Compound	Case	Method	Remark	Result
adsorbed SiH$_{3}$SiH$_{2}$SiH$_{2}$ on Co/Si-terminated CoSi$_{2}$(110)	-	optB88-vdW//rev-vdW-DF2	the same calculation in rev-vdW-DF2 missed its lab check; a bond is so stretched that an adsorbate may be little more than its pieces; some starts fell apart, so it may be short-lived	formation energy with SiH$_{4}$(g) and H$_{2}$(g) as reference states -1.64 eV
COOH on Ru(0001) with 9.8 preadsorbed O atoms per nm²	simulation cell of 1.02 nm² in the surface plane	RPBE//rev-vdW-DF2	the same calculation in rev-vdW-DF2 missed its lab check on clean surfaces	energy of formation from H$_{2}$O(g), CH$_{4}$(g) and H$_{2}$(g) 2.39 eV; ΔΔE_ads vs. clean surface (positive = weaker binding) 0.52 eV
c-CCCH$_{2}$CHCCHCHCH/Rh(100)	-	r2SCAN+rVV10//rev-vdW-DF2	the same calculation in rev-vdW-DF2 missed its lab check	formation energy with CH$_{4}$(g) and H$_{2}$(g) as reference states 8.24 eV
interstitial O near the interface of amorphous ZrO2 on amorphous Al2O3	4.3 Å into the amorphous ZrO2 from interface 1, bonded to 1 O + 2 Zr at charge +2, bonded to 3 Zr at charge -2, Fermi level at the VBM of amorphous ZrO2, against O2 molecules	HSE06 hybrid DFT	one site in one model; includes a wider rearrangement of the stack; the defect moves or rebonds away from this site; its depth differs with its charge; not checked against measurements	formation energy of the +2 charge state -1.56 eV
AlHCp adsorbed on Al/Ru-terminated RuAl(110)	-	optB88-vdW//rev-vdW-DF2	the same calculation in rev-vdW-DF2 missed its lab check; an adsorbate's ring lies on the surface, and has nearly left its metal; some starts fell apart, so it may be short-lived	formation energy (reference species: Al(s), CH$_{4}$(g), H$_{2}$(g)) 3.08 eV
interstitial hydrogen near the 4H-SiC(0001)/Al$_{2}$O$_{3}$ interface	2.4 Å into the amorphous Al2O3 from interface 2, the C face, (000-1), of 4H-SiC against Al2O3, bonded to 1 O at charge +1, bonded to 2 Al at charge -1, Fermi level at the VBM of 4H-SiC, against H2 molecules	r2SCAN meta-GGA	one site in one model; its depth differs with its charge; not checked against measurements	formation energy of the +1 charge state -0.96 eV; formation energy of the -1 charge state 1.67 eV
atomic H adsorbed on Al/Ni-terminated NiAl(110) precovered with 1.2 iPr-amd per nm²	1.64 nm² cell, iPr-amd: N,N'-diisopropylacetamidinate	optB88-vdW//rev-vdW-DF2	the same calculation in rev-vdW-DF2 missed its lab check on clean surfaces	formation energy w.r.t. H$_{2}$ gas -0.31 eV
one F atom replacing one O atom in amorphous In-Ga-Zn oxide (In:Ga:Zn atomic ratio 1:3:6)	site mean, E$_{F}$ set to the CBM, μ values = ½E(F$_{2}$) and ½E(O$_{2}$)	DD-PBE0	a learned potential made the glass; not checked against measurements	energy required to form the defect in charge state +1 -0.10 eV